{"compound": "metallic silver", "space_group": "Fm-3m", "system": "isolated 3.08 nm thick (111) slab, number of atomic layers: 13, T: 300 K, transport axis: [10-1]", "method": "DFT-r2SCAN", "remark": "not checked against measurements", "ballistic conductance per unit width [G₀/nm]": 35.7, "area-normalized ballistic conductance [×10¹⁵ S/m²]": 0.898, "ballistic conductance per unit area relative to bulk": 0.990, "σ/σ_bulk in the constant relaxation time approximation with τ = τ_bulk": 0.948}
{"compound": "MoP", "space_group": "P-6m2", "system": "free-standing 0.84 nm thick (10-10) film, 6 atomic layers, unlike faces with the top one P-terminated, with 9.7 Cl atoms/nm² adsorbed in an ordered layer on the top face, 300 K, current along [1-210]", "method": "RPBE on rescaled r²SCAN geometries", "remark": "not checked against measurements; the adsorbed atoms are so close that they probably repel and overlap", "conductance per unit width in the ballistic limit (Fermi energy shifted by -0.2 eV) [G₀/nm]": 6.37, "conductance per unit width in the ballistic limit (Fermi energy shifted by -0.1 eV) [G₀/nm]": 6.63, "conductance per unit width in the ballistic limit (Fermi energy shifted by +0.1 eV) [G₀/nm]": 7.86, "conductance per unit width in the ballistic limit (Fermi energy shifted by +0.2 eV) [G₀/nm]": 6.87}
{"compound": "ruthenium monoaluminide", "space_group": "Pm-3m", "system": "isolated 1.12 nm thick (111) slab, thickness 13 atomic layers, two Al-terminated surfaces, T = 300 K, I ∥ [1-21]", "method": "PBEsol + non-self-consistent spin-orbit coupling on rescaled r²SCAN geometries", "remark": "not checked against measurements", "ballistic conductance per unit width [G₀/nm]": 10.5, "area-normalized ballistic conductance [×10¹⁵ S/m²]": 0.726, "ballistic conductance per unit area relative to bulk": 0.542, "σ/σ_bulk in the constant relaxation time approximation with τ = τ_bulk": 0.220}
{"compound": "nickel monoaluminide", "space_group": "Pm-3m", "system": "isolated 1.21 nm thick (110) slab, thickness: 6 atomic layers, top-side adsorbate: ordered F at 8.6 atoms/nm², temperature: 300 K, transport direction: [1-10]", "method": "PBEsol on rescaled r²SCAN geometries", "remark": "not checked against measurements", "conductance per unit width in the ballistic limit (Fermi energy shifted by -0.2 eV) [G₀/nm]": 13.3, "conductance per unit width in the ballistic limit (Fermi energy shifted by -0.1 eV) [G₀/nm]": 14.7, "conductance per unit width in the ballistic limit (Fermi energy shifted by +0.1 eV) [G₀/nm]": 13.0, "conductance per unit width in the ballistic limit (Fermi energy shifted by +0.2 eV) [G₀/nm]": 11.5}
{"compound": "iridium", "space_group": "Fm-3m", "system": "isolated 0.68 nm thick (110) slab, thickness: 5 atomic layers, top-side adsorbate: ordered Cl at 9.5 atoms/nm², temperature: 300 K, transport direction: [001]", "method": "PBEsol + non-self-consistent spin-orbit coupling on rescaled r²SCAN geometries", "remark": "not checked against measurements; functionals differ widely on its moments; the adsorbed atoms are so close that they probably repel and overlap", "ballistic conductance per unit width [G₀/nm]": 8.94, "area-normalized ballistic conductance [×10¹⁵ S/m²]": 1.02, "ballistic conductance per unit area relative to bulk": 0.525, "σ/σ_bulk in the constant relaxation time approximation with τ = τ_bulk": 0.220, "ballistic conductance ratio G/G_clean (same crystallographic direction)": 0.950}
{"compound": "wolfram", "space_group": "Im-3m", "system": "isolated 0.67 nm thick (110) slab, thickness: 3 atomic layers, top-side adsorbate: ordered O at 7 atoms/nm², temperature: 300 K, transport direction: [001]", "method": "PBEsol + non-self-consistent spin-orbit coupling on rescaled r²SCAN geometries", "remark": "not checked against measurements", "ballistic conductance per unit width [G₀/nm]": 7.09, "area-normalized ballistic conductance [×10¹⁵ S/m²]": 0.821, "ballistic conductance per unit area relative to bulk": 0.922, "σ/σ_bulk in the constant relaxation time approximation with τ = τ_bulk": 0.613, "ballistic conductance ratio G/G_clean (same crystallographic direction)": 0.625}
{"compound": "molybdenum", "space_group": "Im-3m", "system": "isolated 4.01 nm thick (110) slab, number of atomic layers: 18, T: 300 K, transport axis: [1-1-1]", "method": "PBEsol + non-self-consistent spin-orbit coupling on rescaled r²SCAN geometries", "remark": "not checked against measurements", "ballistic conductance per unit width [G₀/nm]": 66.0, "area-normalized ballistic conductance [×10¹⁵ S/m²]": 1.28, "ballistic conductance per unit area relative to bulk": 1.00, "σ/σ_bulk in the constant relaxation time approximation with τ = τ_bulk": 0.893}
{"compound": "cobalt disilicide", "space_group": "Fm-3m", "system": "isolated 0.51 nm thick (111) slab, [1-21] transport at 300 K, 5-atomic-layer slab with two Si-terminated surfaces, each cleaved 1.53 Å above the underlying Si layer", "method": "PBEsol on rescaled r²SCAN geometries", "remark": "not checked against measurements", "ballistic conductance per unit width [G₀/nm]": 6.59, "area-normalized ballistic conductance [×10¹⁵ S/m²]": 0.998, "ballistic conductance per unit area relative to bulk": 1.22, "σ/σ_bulk in the constant relaxation time approximation with τ = τ_bulk": 0.998}
{"compound": "AlIr", "space_group": "Pm-3m", "system": "isolated 1.48 nm thick (110) slab, number of atomic layers: 7, T: 300 K, transport axis: [001]", "method": "DFT-r2SCAN", "remark": "not checked against measurements", "conductance per unit width in the ballistic limit (Fermi energy shifted by -0.2 eV) [G₀/nm]": 12.2, "conductance per unit width in the ballistic limit (Fermi energy shifted by -0.1 eV) [G₀/nm]": 11.8, "conductance per unit width in the ballistic limit (Fermi energy shifted by +0.1 eV) [G₀/nm]": 10.7, "conductance per unit width in the ballistic limit (Fermi energy shifted by +0.2 eV) [G₀/nm]": 9.59}
{"compound": "copper", "space_group": "Fm-3m", "system": "isolated 0.76 nm thick (110) slab, thickness: 6 atomic layers, top-side adsorbate: ordered O at 5.5 atoms/nm², temperature: 300 K, transport direction: [1-10]", "method": "DFT-r2SCAN", "remark": "not checked against measurements", "conductance per unit width in the ballistic limit (Fermi energy shifted by -0.2 eV) [G₀/nm]": 5.49, "conductance per unit width in the ballistic limit (Fermi energy shifted by -0.1 eV) [G₀/nm]": 7.22, "conductance per unit width in the ballistic limit (Fermi energy shifted by +0.1 eV) [G₀/nm]": 6.34, "conductance per unit width in the ballistic limit (Fermi energy shifted by +0.2 eV) [G₀/nm]": 6.51}
{"compound": "elemental rhodium", "space_group": "Fm-3m", "system": "isolated 3.08 nm thick (111) slab, number of atomic layers: 14, T: 300 K, transport axis: [10-1]", "method": "RPBE on rescaled r²SCAN geometries", "remark": "not checked against measurements; functionals differ widely on its moments", "conductance per unit width in the ballistic limit (Fermi energy shifted by -0.2 eV) [G₀/nm]": 75.9, "conductance per unit width in the ballistic limit (Fermi energy shifted by -0.1 eV) [G₀/nm]": 73.6, "conductance per unit width in the ballistic limit (Fermi energy shifted by +0.1 eV) [G₀/nm]": 72.2, "conductance per unit width in the ballistic limit (Fermi energy shifted by +0.2 eV) [G₀/nm]": 72.6}
{"compound": "niobium monoarsenide", "space_group": "I41md", "system": "isolated 1.18 nm thick (001) slab, asymmetric slab of 8 atomic layers, ordered Cl adlayer (8.3 atoms/nm²) on the Nb-terminated top surface, 300 K, transport along the lower-conductivity in-plane <100> direction", "method": "DFT-r2SCAN", "remark": "not checked against measurements", "conductance per unit width in the ballistic limit (Fermi energy shifted by -0.2 eV) [G₀/nm]": 4.48, "conductance per unit width in the ballistic limit (Fermi energy shifted by -0.1 eV) [G₀/nm]": 3.85, "conductance per unit width in the ballistic limit (Fermi energy shifted by +0.1 eV) [G₀/nm]": 2.80, "conductance per unit width in the ballistic limit (Fermi energy shifted by +0.2 eV) [G₀/nm]": 1.45}
{"compound": "AlPt", "space_group": "P213", "system": "isolated 0.49 nm thick (100) slab, at 300 K, transport along the less conducting in-plane <100> axis, 4 atomic layers thick, two Al/Pt surfaces each cut 0.92 Å above the adjacent Al/Pt layer", "method": "RPBE on rescaled r²SCAN geometries", "remark": "not checked against measurements", "ballistic conductance per unit width [G₀/nm]": 4.25, "area-normalized ballistic conductance [×10¹⁵ S/m²]": 0.666, "ballistic conductance per unit area relative to bulk": 2.87, "σ/σ_bulk in the constant relaxation time approximation with τ = τ_bulk": 3.72}
{"compound": "ruthenium monosilicide", "space_group": "Pm-3m", "system": "isolated 0.62 nm thick (110) slab, number of atomic layers: 3, T: 300 K, transport axis: [001]", "method": "DFT-r2SCAN", "remark": "not checked against measurements", "conductance per unit width in the ballistic limit (Fermi energy shifted by -0.2 eV) [G₀/nm]": 7.82, "conductance per unit width in the ballistic limit (Fermi energy shifted by -0.1 eV) [G₀/nm]": 7.48, "conductance per unit width in the ballistic limit (Fermi energy shifted by +0.1 eV) [G₀/nm]": 7.89, "conductance per unit width in the ballistic limit (Fermi energy shifted by +0.2 eV) [G₀/nm]": 7.62}
{"compound": "cobalt monosilicide", "space_group": "P213", "system": "isolated 0.88 nm thick (100) slab, at 300 K, transport along the less conducting in-plane <100> axis, 16 atomic layers thick, two Co/Si surfaces each cut 0.87 Å above the adjacent Co/Si layer", "method": "RPBE on rescaled r²SCAN geometries", "remark": "not checked against measurements; functionals differ widely on its moments", "conductance per unit width in the ballistic limit (Fermi energy shifted by -0.2 eV) [G₀/nm]": 3.10, "conductance per unit width in the ballistic limit (Fermi energy shifted by -0.1 eV) [G₀/nm]": 3.22, "conductance per unit width in the ballistic limit (Fermi energy shifted by +0.1 eV) [G₀/nm]": 4.11, "conductance per unit width in the ballistic limit (Fermi energy shifted by +0.2 eV) [G₀/nm]": 2.86}
{"compound": "nickel monosilicide", "space_group": "Pnma", "system": "isolated 1.34 nm thick (010) slab, number of atomic layers: 8, T: 300 K, transport axis: [001]", "method": "PBEsol on rescaled r²SCAN geometries", "remark": "not checked against measurements", "ballistic conductance per unit width [G₀/nm]": 8.50, "area-normalized ballistic conductance [×10¹⁵ S/m²]": 0.495, "ballistic conductance per unit area relative to bulk": 0.967, "σ/σ_bulk in the constant relaxation time approximation with τ = τ_bulk": 0.652}
{"compound": "NiSi2", "space_group": "Fm-3m", "system": "free-standing 0.62 nm thick (111) film, 6 atomic layers, both faces Si-terminated and cut 0.78 Å above the next Ni layer, with 8 Cl atoms/nm² adsorbed in an ordered layer on the top face, 300 K, current along [10-1]", "method": "DFT-r2SCAN", "remark": "not checked against measurements", "ballistic conductance per unit width [G₀/nm]": 5.58, "area-normalized ballistic conductance [×10¹⁵ S/m²]": 0.696, "ballistic conductance per unit area relative to bulk": 1.26, "σ/σ_bulk in the constant relaxation time approximation with τ = τ_bulk": 1.16}
{"compound": "WSi2", "space_group": "I4/mmm", "system": "free-standing 2.27 nm thick (110) film, 10 atomic layers, 300 K, current along [1-1-1]", "method": "PBEsol on rescaled r²SCAN geometries", "remark": "not checked against measurements", "conductance per unit width in the ballistic limit (Fermi energy shifted by -0.2 eV) [G₀/nm]": 11.1, "conductance per unit width in the ballistic limit (Fermi energy shifted by -0.1 eV) [G₀/nm]": 9.24, "conductance per unit width in the ballistic limit (Fermi energy shifted by +0.1 eV) [G₀/nm]": 9.18, "conductance per unit width in the ballistic limit (Fermi energy shifted by +0.2 eV) [G₀/nm]": 8.58}
{"compound": "tantalum(III) nitride", "space_group": "P-6m2", "system": "isolated 1.3 nm thick (0001) slab, thickness 9 atomic layers, two Ta-terminated surfaces, T = 300 K, I ∥ [1-100]", "method": "RPBE on rescaled r²SCAN geometries", "remark": "not checked against measurements; functionals differ widely on its moments", "conductance per unit width in the ballistic limit (Fermi energy shifted by -0.2 eV) [G₀/nm]": 11.0, "conductance per unit width in the ballistic limit (Fermi energy shifted by -0.1 eV) [G₀/nm]": 10.1, "conductance per unit width in the ballistic limit (Fermi energy shifted by +0.1 eV) [G₀/nm]": 7.06, "conductance per unit width in the ballistic limit (Fermi energy shifted by +0.2 eV) [G₀/nm]": 5.58}
{"compound": "Al", "space_group": "Fm-3m", "system": "free-standing 0.23 nm thick (111) film, 1 atomic layer, 300 K, current along [1-21]", "method": "DFT-r2SCAN", "remark": "not checked against measurements", "ballistic conductance per unit width [G₀/nm]": 6.61, "area-normalized ballistic conductance [×10¹⁵ S/m²]": 2.22, "ballistic conductance per unit area relative to bulk": 1.56, "σ/σ_bulk in the constant relaxation time approximation with τ = τ_bulk": 1.42}
{"compound": "CoAl", "space_group": "Pm-3m", "system": "free-standing 1.2 nm thick (110) film, 6 atomic layers, with 8.9 Cl atoms/nm² adsorbed in an ordered layer on the top face, 300 K, current along [001]", "method": "RPBE on rescaled PBEsol geometries", "remark": "not checked against measurements; the adsorbed atoms are so close that they probably repel and overlap", "conductance per unit width in the ballistic limit (Fermi energy shifted by -0.2 eV) [G₀/nm]": 12.5, "conductance per unit width in the ballistic limit (Fermi energy shifted by -0.1 eV) [G₀/nm]": 10.8, "conductance per unit width in the ballistic limit (Fermi energy shifted by +0.1 eV) [G₀/nm]": 7.93, "conductance per unit width in the ballistic limit (Fermi energy shifted by +0.2 eV) [G₀/nm]": 7.64}
{"compound": "cobalt metal", "space_group": "Fm-3m", "system": "isolated 0.73 nm thick (110) slab, number of atomic layers: 6, T: 300 K, transport axis: [001]", "method": "r²SCAN on rescaled PBEsol geometries", "remark": "not checked against measurements", "ballistic conductance per unit width [G₀/nm]": 11.4, "area-normalized ballistic conductance [×10¹⁵ S/m²]": 1.18, "ballistic conductance per unit area relative to bulk": 0.940, "σ/σ_bulk in the constant relaxation time approximation with τ = τ_bulk": 0.747, "G↑/(G↑ + G↓) in the ballistic limit (↑ = majority spin) [%]": 43}
{"compound": "columbium", "space_group": "Im-3m", "system": "isolated 1.15 nm thick (111) slab, number of atomic layers: 12, T: 300 K, transport axis: [10-1]", "method": "PBEsol on rescaled r²SCAN geometries", "remark": "not checked against measurements; functionals differ widely on its moments", "ballistic conductance per unit width [G₀/nm]": 7.86, "area-normalized ballistic conductance [×10¹⁵ S/m²]": 0.535, "ballistic conductance per unit area relative to bulk": 0.280, "σ/σ_bulk in the constant relaxation time approximation with τ = τ_bulk": 0.109}
{"compound": "Al3Sc", "space_group": "Pm-3m", "system": "free-standing 0.47 nm thick (111) film, 2 atomic layers, 300 K, current along [1-21]", "method": "PBEsol on rescaled r²SCAN geometries", "remark": "not checked against measurements", "conductance per unit width in the ballistic limit (Fermi energy shifted by -0.2 eV) [G₀/nm]": 5.86, "conductance per unit width in the ballistic limit (Fermi energy shifted by -0.1 eV) [G₀/nm]": 5.45, "conductance per unit width in the ballistic limit (Fermi energy shifted by +0.1 eV) [G₀/nm]": 4.90, "conductance per unit width in the ballistic limit (Fermi energy shifted by +0.2 eV) [G₀/nm]": 4.50}